Simulation summary

Compound  Case  Functional  Remark  Result
encounter complex in the gas-phase protolytic reaction of Ta(CH3O)2(OH)3 with H2O yielding Ta(CH3O)(OH)4 and CH3OH  singlet  PBE0-D3(BJ)//ωB97X-D3(BJ)  not checked against measurements  relative enthalpy at 298 K (vs. separated reactants) -36.7 kJ mol⁻¹
F hopping along the Ir/TiN coincidence interface (Ir(111) ∥ TiN(111), N-terminated)  matched at 16:13 surface cells, rotated by 13.9°, TiN strained by 0.8% and 0.8%  DFT (r2SCAN)  this method missed its lab check; an idealized interface  Em(F_i) along [-101] 1.75 eV; Em(F_i) along [1-21] 1.75 eV
TS3, aqueous Br2 oxidation of Zn-S in Zn(OH)(H2O)2-SH (ZnS cluster model)  3 further explicit waters, etchant at 1 mol/L, multistep oxidation; at this point: Zn-Br forms  ωB97M-V/SMD//B3LYP-D4  the vibrations don't confirm a saddle  WBI(Zn–S_leaving) 0.36; partial charge on the central Zn from IAO population analysis 1.48 e; partial charge on the leaving sulfur from intrinsic atomic orbital analysis -0.58 e; Zn-Br WBO (bond being formed) 0.04
amorphous Ga-Zn oxide (Ga:Zn = 1:2)  O atom (of a hydroxyl; neighbours Zn at 1.93 Å (which has 4 O), Zn at 2.01 Å (4 O); H at 0.970 Å; 0.97 Å from the defect) at interstitial H (charge +1; as a hydroxyl; nearest metals Zn at 2.5 Å, Zn at 2.7 Å, Zn at 2.8 Å, Ga at 2.8 Å and Ga at 3.1 Å), 1 eV broadening, energy scale calibrated to ZnO's measured peak  LAK with a full core hole on r2SCAN geometries  not checked against measurements; a learned potential made the glass; includes a lasting rearrangement of the glass  O K-edge σ_abs at peak 1 of 2 1.24 Mb; O K-edge XANES peak height (absolute cross section, 2nd of 2 peaks) 0.40 Mb
amorphous In-Ga-Zn-O (In:Ga:Zn = 2:3:1)  O atom (bonded to 2 In and 1 Ga; 2.80 Å from the defect) at an O vacancy (charge +2; the missing O was bonded to 2 Ga and 1 Zn; nearest metals Zn at 2.2 Å, In at 2.5 Å, Ga at 2.7 Å, Ga at 3.0 Å and Zn at 3.2 Å)  LAK on r2SCAN geometries  such values missed their lab check; a learned potential made the glass  C_Q (e²qQ/h) of ¹⁷O 5.79 MHz
amorphous In-Zn-O with In:Zn = 5:1  O atom (bonded to 3 In and 1 Zn at 2.02 to 2.20 Å), defect-free, quenched sample 5  DFT (r2SCAN)  such values missed their lab check; a learned potential made the glass; the sign means little, as η is near 1  C_Q (e²qQ/h) of ¹⁷O -1.38 MHz; EFG asymmetry parameter η 0.94
elementary reaction cyclo[C(CH2)CCHCHCH]_ads → cyclo[C(CH)CCHCHCH]_ads + H_ads over Si-terminated ZrSi2(021) (axis setting c < a < b)  -  rev-vdW-DF2  this method missed its lab check; the barrier may be far too high, as the path may not begin at the reactant's lowest pose  activation energy (Ea) relative to the adsorbed reactant state 1.02 eV
clean (010)-oriented NiSi surface (Pnma convention, b shorter than a and c)  F atom (bonded to Ta, and to Ni of the surface) of intact adsorbed TaF5, coverage 0.89 per nm²  RPBE ΔSCF on r2SCAN+rVV10 geometries  not checked against measurements; the thin slab distorts; the surface is metastable, as it has a lower form; partly dissociated, with a bond stretched by over 18%; at best metastable, as a reacted form is lower  ΔEB(F 1s) + Φ(adsorbate-free surface), relative to the average over 5 F bonded to Ta in gaseous TaF5 -3.39 eV